First-principles data

Q: What does r2SCAN+rVV10 give for the Ge₂AsTe₆ (311̄) surface (space group C2/c)?
A: The surface energy γ is 0.31 J/m².

Q: What does r2SCAN meta-GGA give for the (11-1) surface of InNbO4 (space group P2/c)?
A: The surface energy γ is 0.99 J/m².

Task: estimate the r2SCAN meta-GGA result for the intermetallic Ta₂MnAl₃ (101̄1) surface (space group P6₃/mmc).
Answer: surface energy γ 2.26 J/m²

Task: estimate the r2SCAN meta-GGA result for the Bi₃O₃S (101̄4) surface (space group R3̄).
Answer: surface energy γ 0.24 J/m²

Task: estimate the r2SCAN meta-GGA result for the (213) surface of Zn5In2S8 (space group I-4m2).
Answer: surface energy γ 0.63 J/m²

Task: estimate the r2SCAN meta-GGA result for the (011̄8) surface of HfZr₃N₄ (hafnium zirconium nitride) (space group R3̄m).
Answer: surface energy γ 1.59 J/m²

Q: What does r2SCAN+rVV10 give for the (111) surface of Li2SnSeS2 (space group Cmc21)?
A: The surface energy γ is 0.56 J/m².

Task: estimate the r2SCAN+rVV10 result for the (001) surface of CsLa₂AgS₄ (cesium lanthanum silver sulfide) (space group Cmcm).
Answer: surface energy γ 0.59 J/m²